At the r²SCAN+rVV10 level, Al_Ga in free-standing monolayer GaS (remark: such values missed their lab check) shows a transition level above valence band (+1/0) of -0.35 eV, a transition level below conduction band (+1/0) of 3.15 eV and a transition level relative to the vacuum level (+1/0) of -6.84 eV.

At the DD-r²SCAN level, a vanadium substitutional on silicon in beta-Si3N4 (net spin 1 μB at charge 0 and 2 μB at charge -1) shows a transition level above valence band (0/-1) of 2.97 eV and a transition level below conduction band (0/-1) of 3.99 eV.

According to dielectric-dependent range-separated hybrid r²SCAN, the Au-adatom defect on free-standing monolayer SnS in the puckered phase (remark: such values missed their lab check) has a transition level above valence band (+1/0) of 1.48 eV, a transition level below conduction band (+1/0) of 1.60 eV, a transition level relative to the vacuum level (+1/0) of -4.19 eV, a transition level above valence band (0/-1) of 1.70 eV, a transition level below conduction band (0/-1) of 1.38 eV and a transition level relative to the vacuum level (0/-1) of -3.97 eV.

At the r²SCAN with HSE06 band edges level, a chromium substitutional on aluminum (CrAl) in ScAl7N8 (space group Cm) (an ordered alloy, on the 2a site with 4 N neighbours at a mean 1.91 Å) (remark: less sure for a partly filled d or f shell; an unsure finite-size correction; the carriers may be the host's own; a charge may not be stable; the host's gap may be too narrow; this method missed its lab check) shows a transition level above valence band (+3/+2) of 0.30 eV and a transition level below conduction band (+3/+2) of 5.04 eV.

At the DFT (r2SCAN) level, a silicon self-interstitial (Si_i) in diamond cubic Si (in its lowest form at each charge) shows a transition level above valence band (+2/0) of 0.45 eV, a pressure coefficient of the transition level's height above the valence band (+2/0) of 0 meV/GPa and a pressure coefficient of the transition level's depth below the conduction band (+2/0) of -18 meV/GPa.

At the r²SCAN+rVV10 level, Al-for-Se substitution in a freestanding 2H-phase WSe2 monolayer (remark: such values missed their lab check) shows a transition level above valence band (+1/0) of -0.20 eV, a transition level below conduction band (+1/0) of 1.90 eV, a transition level relative to the vacuum level (+1/0) of -5.54 eV, a transition level above valence band (0/-1) of 0.95 eV, a transition level below conduction band (0/-1) of 0.75 eV and a transition level relative to the vacuum level (0/-1) of -4.39 eV.

At the r²SCAN+rVV10 with HSE06 band edges level, Ti on B's site in h-BN (space group P63/mmc) (remark: less sure for a partly filled d or f shell; the host's gap may be too narrow; this method missed its lab check) shows a transition level above valence band (+1/0) of 3.27 eV, a transition level below conduction band (+1/0) of 2.25 eV, a transition level above valence band (0/-1) of 4.37 eV and a transition level below conduction band (0/-1) of 1.14 eV.

According to DD-RSH-CAM, a gadolinium substitutional on yttrium (GdY) in trigonal YOF (remark: the carriers may be the host's own; a charge may not be stable; the host's gap may be too wide; 4f levels left out) has a transition level above valence band (0/-1) of 7.53 eV and a transition level below conduction band (0/-1) of 0.99 eV.